With ωB97M-V//ωB97X-D3(BJ), we obtain for gaseous Ir(OMe)2 (name: dimethoxoiridium) (remark: not checked against measurements) a vertical electron detachment energy of the anion of 2.02 eV.

With r2SCAN-D4//ωB97X-D3(BJ), we obtain for gaseous IrCp(CO)(CNMe) (name: carbonyl(cyclopentadienyl)(methyl isocyanide)iridium) (remark: not checked against measurements; the ion is at best metastable) a vertical electron detachment energy of the anion of 1.28 eV.

With CCSD(T)//ωB97X-D3(BJ), we obtain for gaseous MoMeF5 (name: pentafluoro(methyl)molybdenum) (remark: not checked against measurements; a large triples correction) a vertical electron detachment energy of the anion of 4.14 eV.

With B2GP-PLYP-D3(BJ)//ωB97X-D3(BJ), we obtain for gaseous CoOI2 (name: diiodooxocobalt) (remark: not checked against measurements; not a one-electron transition, so may not be a spectrum's first strong band; probably a little low, as the bonds to iodine come out too short) a vertical electron detachment energy of the anion of 4.72 eV.

With ωB97M-V//ωB97X-D3(BJ), we obtain for gaseous SeMe(NCO) (name: (isocyanato)(methyl)selenium) (remark: not checked against measurements; spin-contaminated) a vertical electron detachment energy of the anion of 3.19 eV.

Calculations on gaseous CCl3Br (name: bromotrichloromethane) with ωB97M-V//ωB97X-D3(BJ) (remark: not checked against measurements; spin-contaminated) yield a vertical electron detachment energy of the anion of 2.95 eV.

Calculations on gaseous Ti(SH)2 (name: bis(sulfanyl)titanium) with B2GP-PLYP-D3(BJ)//ωB97X-D3(BJ) (remark: not checked against measurements; a ground state's spin is unsure; spin-contaminated; not a one-electron transition, so may not be a spectrum's first strong band) yield a vertical electron detachment energy of the anion of 1.24 eV.

Calculations on gaseous ScBr (name: scandium monobromide) with PBE0-D3(BJ)//ωB97X-D3(BJ) (remark: not checked against measurements) yield a vertical electron detachment energy of the anion of 1.17 eV.